Calculated properties

formula  symmetry  method  E<sub>f</sub> [eV per atom]
Sc4Pd2In5  P2/m  r2SCAN  -0.66